Computed values

4H-SiC in P63mc, B on Si's site next to Cl on C's site, in its lowest form at each charge by HSE06 hybrid DFT (remark: not checked against measurements) → relaxation volume of the defect with charge 0 5.2 Å3, strain derivative of the formation energy in charge state 0 under tensile biaxial strain in the (001) plane -187 meV/%, strain sensitivity of the defect formation energy under [100] uniaxial tensile stress, signed minimum over orientations (q = 0) -109 meV/%, rate of change of the formation energy with uniaxial-stress tensile strain along [100], q = 0, highest value over orientations -46 meV/%
alpha-Al2O3 in R-3c, interstitial vanadium (V, which isn't a vacancy), in the lowest form on its migration path by DFT (PBEsol) (remark: not checked against measurements) → V_rel (q = +2, EF = VBM) 13.7 Å3, relaxation volume in charge state +2 with the Fermi level at the conduction band minimum 30.1 Å3